Within r2SCAN+rVV10, LiAuSn [P63/mmc] is found to have a computed band gap of 0.0 eV.
ordered CuIn0.5Al0.5Se2 [I-4, No. 82] (+1.5% biaxial strain in the (001) plane) was studied in HSE06, where its strain normal to the (001) plane equals -1.840 %.
Within PET-OMat-S (machine-learned potential), Nb5Mo [P4/mmm, No. 123] is found to have a formation energy of 0.0 eV/atom.
Within LDA, Mg4SSe3 [Pm-3m] (at 12 GPa) is found to have a volume of 17 Å³/atom.
ordered Ba0.5Ca0.5AgZn [P-3m1, No. 164] was studied in MS-B86bl, where its computed band gap equals 0.0 eV.
ordered Hf0.5Zr0.25Ti0.25N [Pmmm, No. 47] was studied in GGA-PBEsol, where its formation energy equals -1.9 eV/atom.
Within HISS, ZrAlB4 [Pmma, No. 51] (2 + 2 superlattice) is found to have a computed band gap of 0.0 eV.
Within GGA-PBEsol, LuTiSn [P4/nmm, No. 129] is found to have a resistivity at 300 K of 48 μΩ cm.
Ti2PtNiGe2 [R3m, No. 160] (+2% uniaxial strain along [0001], other dimensions held) was studied in DD-r2SCANH, where its computed band gap equals 1.0 eV.
CsO [Cmce] (+2.25% uniaxial strain along [010]) was studied in GGA-PBEsol, where its lowest optical phonon at the zone centre (negative if imaginary) equals 34.61 cm⁻¹, its mean electronic relative permittivity equals 3.370 and its long-wavelength refractive index (mean over directions) equals 1.836.
ZnInAsSe [R3m, No. 160] was studied in PBEsol+D3, where its lowest optical phonon at the zone centre (negative if imaginary) equals 45.55 cm⁻¹.
Within revM06, ordered Ga0.75Al0.25P0.25As0.75 [Pmm2, No. 25] is found to have a computed band gap of 3.3 eV.
Within PET-OMat-S+D3(BJ) (machine-learned potential), α-Al4SiC4 is found to have a lowest optical phonon at the zone centre (negative if imaginary) of 80.58 cm⁻¹.
BSi2As [I-42d, No. 122] (at 3 GPa) was studied in GGA-PBEsol, where its volume equals 16 Å³/atom.
MgCd4Se5 [I-4] was studied in TASK, where its computed band gap equals 2.5 eV.
2H-NbSe2 [P63/mmc] (+1.5% biaxial strain in the (0001) plane) was studied in rVV10, where its lowest optical phonon at the zone centre (negative if imaginary) equals 15.93 cm⁻¹.